First-principles data

diamond cubic Si (space group Fd-3m), interstitial H, charge 0, spin 1/2, about D3d symmetry, nucleus: Si with 4 Si at 2.36 Å, 6.68 Å from the atom with the most spin, mean of 6 alike by r²SCAN on HSE06 geometries (remark: this charge is never the stable one; probably depends on the cell's size; rough, as it's sensitive to the k-mesh; the isotropic part lacks core polarization) => isotropic hyperfine interaction with the ²⁹Si nucleus -7.51 MHz, anisotropic ²⁹Si hyperfine constant b (A∥ = a + 2b) -0.02 MHz
beta-Si3N4, carbon–phosphorus complex (CN–PSi), charge -1, spin 1/2, on the N site with 3 Si at a mean 1.74 Å, about Cs symmetry, nucleus: Si with 4 N at 1.71 to 1.74 Å, 5.87 Å from the atom with the most spin, mean of 2 alike by DD-PBE0 on HSE06 geometries (remark: this charge is never the stable one; the isotropic part lacks core polarization) => isotropic hyperfine interaction with the ²⁹Si nucleus -15.7 MHz, anisotropic ²⁹Si hyperfine constant b (A∥ = a + 2b) -0.85 MHz
4H-SiC, carbon–silicon divacancy (VC–VSi), 4H polytype, charge -3, spin 1/2, on the hexagonal site of C and the quasi-cubic site of Si, about Cs symmetry, nucleus: Si with 4 C at 1.87 to 1.90 Å, 6.2 Å from the atom with the most spin, mean of 2 alike by PBEsol on HSE06 geometries (remark: the isotropic part lacks core polarization) => isotropic hyperfine interaction with the ²⁹Si nucleus -17.0 MHz, anisotropic ²⁹Si hyperfine constant b (A∥ = a + 2b) -1.15 MHz
quartz (SiO2) (space group P3_221), zirconium-for-silicon substitution (ZrSi), charge -1, spin 1/2, about C2 symmetry, nucleus: Si with 4 O at 1.60 to 1.62 Å, 4.96 Å from the atom with the most spin, mean of 2 alike by PBEsol on HSE06 geometries (remark: a lower, rearranged state exists; the isotropic part lacks core polarization) => isotropic hyperfine interaction with the ²⁹Si nucleus -12.3 MHz, anisotropic ²⁹Si hyperfine constant b (A∥ = a + 2b) -0.23 MHz